Calculated properties

[PBEsol on rescaled r²SCAN geometries] vanadium nitride (VN) in P-6m2, No. 187, one Cl atom captured by the V monovacancy, Cl next to 6 N and 3 V (remark: not checked against measurements; the lowest interstitial has a host atom off its site, which may take a high barrier to reach; in the undisturbed crystal it would dissolve less, bind to vacancies much more strongly and perhaps move faster; the small cell strains the interstitial, raising its energy): interstitial Cl–vacancy binding energy without zero-point correction (positive = attractive) = 4.02 eV, Cl–vacancy binding energy (relative to interstitial Cl, positive for attraction, with r2SCAN ZPE correction) = 4.06 eV